First-principles data

We ran r2SCAN meta-GGA on Ti2Mn2Rh2GeSi (space group No. 115) and found that its formation enthalpy is -0.62 eV/atom.
When C11H14N4 (space group P-1) is calculated with r²SCAN+rVV10, the formation enthalpy is -0.05 eV/atom.
We ran r2SCAN meta-GGA on Li5Ba2As3 (space group No. 36) and found that its formation enthalpy is -0.99 eV/atom.
When Ba3UZrS6 (space group No. 167) is calculated with r²SCAN+rVV10, the formation enthalpy is -2.25 eV/atom.
When La2Pd2Sn (space group No. 127) is calculated with r2SCAN meta-GGA, the formation enthalpy is -0.95 eV/atom.
We ran r2SCAN meta-GGA on Y3GeC (space group Cmcm) and found that its formation enthalpy is -0.70 eV/atom.
We ran r2SCAN meta-GGA on Rb3Nd2TbO6 (space group No. 12) and found that its formation enthalpy is -2.84 eV/atom.
We ran r²SCAN+U on CeNb6Cl18 (space group No. 148) and found that its formation enthalpy is -1.74 eV/atom.
We ran r2SCAN meta-GGA on Zn3Al9S16 (space group R3m) and found that its formation enthalpy is -1.17 eV/atom.
When C32H16F12N6O4S8Zn (space group No. 2) is calculated with r²SCAN+rVV10, the formation enthalpy is -0.37 eV/atom.
When Nd2Fe15Al2 (space group R-3m) is calculated with r2SCAN meta-GGA, the formation enthalpy is 0.01 eV/atom.
When InPuSnCl6 (space group No. 102) is calculated with r²SCAN+U, the formation enthalpy is -1.63 eV/atom.